Crystal  Case  Method  Remark  Shortest Zn–O bond [angstrom]  d$_{max}$(Zn–O) [angstrom]
hydroxylated wurtzite ZnO(0001), with 5.6 bridging OH per nm²  surface Zn atom (bonded to 4 O; 1.3 Å below the adsorbate-free surface's top heavy atom; one of 3 alike) beside intact adsorbed Hf(NMe2)4, coverage 0.92 per nm²  r2SCAN+rVV10  the slab has an unscreened polarization field; a bond of the surface opens  1.96  2.06